1. the gas-phase oxidative addition PtCl2(CO)2 + CH3CH2I → Pt(C2H5)Cl2I(CO)2: ωB97X-D3(BJ) change in entropy from reactants to products at 298 K and 1 bar -168.7 J/(mol K), zero-point energy difference (products minus reactants) 2.4 kJ mol⁻¹
2. gas-phase ligand-exchange reaction TaF₅ + SiH₂Cl₂ → TaClF₄ + SiH₂ClF: ωB97X-D3(BJ) change in entropy from reactants to products at 298 K and 1 bar 12.6 J/(mol K), zero-point energy difference (products minus reactants) 0.8 kJ mol⁻¹
3. gas-phase protolysis Ni(acac)2 + N2H4 → Ni(NH2NH)(acac) + Hacac, Hacac: acetylacetone (enol), acac: acetylacetonate: ωB97X-D3(BJ) (ωB97X-V for some structures) (remark: a ground state's spin is unsure) change in entropy from reactants to products at 298 K and 1 bar -3.6 J/(mol K), zero-point energy difference (products minus reactants) 3.9 kJ mol⁻¹
4. gas-phase reaction MoOF4 + HOSiH2OSiH2OH → MoO(OSiH2OSiH2OH)F3 + HF, second reactant: a molecular model of a pair of neighbouring silanols; surface modeled: silica: ωB97X-D3(BJ) (remark: the new group bends back onto the metal, which a surface may not allow) change in entropy from reactants to products at 298 K and 1 bar -49.9 J/(mol K), zero-point energy difference (products minus reactants) -3.5 kJ mol⁻¹
5. gas-phase reaction MoOF4 + cyclo[NHSiH2NHSiH2] → MoO(NHSiH2NHSiH2F)F3, second reactant: a molecular model of a silazane ring of two Si; surface modeled: silicon nitride: ωB97X-D3(BJ) (remark: the new group bends back onto the metal, which a surface may not allow; a structure keeps a stray imaginary mode) change in entropy from reactants to products at 298 K and 1 bar -158.9 J/(mol K), zero-point energy difference (products minus reactants) 8.3 kJ mol⁻¹
6. gas-phase reaction Al(CH3CH(CH3)O)(CH3)2 + Si(OH)(OSiH3)3 → Al(OSi(OSiH3)3)(CH3)2 + CH3CH(CH3)OH, second reactant: a molecular model of a lone silanol; surface modeled: silica: ωB97X-D3(BJ) (remark: the pair has a much lower bound form, so the molecule may stay on the site instead; the new group bends back onto the metal, which a surface may not allow) change in entropy from reactants to products at 298 K and 1 bar -47.4 J/(mol K), zero-point energy difference (products minus reactants) 5.8 kJ mol⁻¹
7. Ru(CO)₄ + CH₃OH → RuH(CH₃O)(CO)₄ (gas phase, oxidative addition): ωB97X-D3(BJ) change in entropy from reactants to products at 298 K and 1 bar -167.7 J/(mol K), zero-point energy difference (products minus reactants) -1.6 kJ mol⁻¹
8. silylation channel of the gas-phase WO₂Cl₂ + Si₂H₆ reaction leading to WO₂(SiH₃)Cl + SiH₃Cl: ωB97X-D3(BJ) change in entropy from reactants to products at 298 K and 1 bar 13.6 J/(mol K), zero-point energy difference (products minus reactants) 1.3 kJ mol⁻¹
9. gas-phase silylation Ir(EtCp)(chd) + SiH4 → Ir(SiH3)(chd) + EtCpH, EtCpH: 1-ethylcyclopentadiene, chd: 1,3-cyclohexadiene: ωB97X-D3(BJ) change in entropy from reactants to products at 298 K and 1 bar 61.0 J/(mol K), zero-point energy difference (products minus reactants) 3.2 kJ mol⁻¹
10. gas-phase reaction Hf(CH3O)(MeCp)2(CH3) + Si(NH2)4 → Hf(NHSi(NH2)3)(CH3O)(MeCp)(CH3) + MeCpH, second reactant: a molecular model of an amino group; surface modeled: silicon nitride; MeCpH: 1-methylcyclopentadiene: ωB97X-D3(BJ) (remark: the new group bends back onto the metal, which a surface may not allow) change in entropy from reactants to products at 298 K and 1 bar 17.5 J/(mol K), zero-point energy difference (products minus reactants) -2.5 kJ mol⁻¹
11. gas-phase reaction MoOF4 + SiH(OSiH3)3 → MoH(OSi(OSiH3)3)F4, second reactant: a molecular model of a hydride; surface modeled: silica: ωB97X-D3(BJ) change in entropy from reactants to products at 298 K and 1 bar -182.4 J/(mol K), zero-point energy difference (products minus reactants) 7.0 kJ mol⁻¹
12. gas-phase reaction Al(CH3CH(CH3)O)(CH3)2 + Si(NH2)4 → Al(NHSi(NH2)3)(CH3)2 + CH3CH(CH3)OH, second reactant: a molecular model of an amino group; surface modeled: silicon nitride: ωB97X-D3(BJ) (remark: the new group bends back onto the metal, which a surface may not allow) change in entropy from reactants to products at 298 K and 1 bar -8.3 J/(mol K), zero-point energy difference (products minus reactants) 2.2 kJ mol⁻¹
13. gas-phase reaction GeH₄ + HCOOH → GeH₃OCHO + H₂: ωB97X-D3(BJ) change in entropy from reactants to products at 298 K and 1 bar -23.1 J/(mol K), zero-point energy difference (products minus reactants) -15.2 kJ mol⁻¹
14. gas-phase oxidative addition RhCp(CO) + HI → RhHCpI(CO): ωB97X-D3(BJ) change in entropy from reactants to products at 298 K and 1 bar -154.3 J/(mol K), zero-point energy difference (products minus reactants) 15.4 kJ mol⁻¹
15. the gas-phase reaction Si(OCH3)3(CH2CH2CH3) + Si(O)(OSiH3)2 → Si(OCH3)(OSiH3)2(OSi(OCH3)2(CH2CH2CH3)), second reactant: a molecular model of a silanone, which is an Si=O; surface modeled: silica: ωB97X-D3(BJ) change in entropy from reactants to products at 298 K and 1 bar -204.0 J/(mol K), zero-point energy difference (products minus reactants) 8.6 kJ mol⁻¹
16. gas-phase addition pathway from Nb((CH₃)₃CN)(N(CH₃)₂)3 + NH₃ to Nb((CH₃)₃CNH)(N(CH₃)₂)3(NH₂): ωB97X-D3(BJ) change in entropy from reactants to products at 298 K and 1 bar -159.2 J/(mol K), zero-point energy difference (products minus reactants) 10.6 kJ mol⁻¹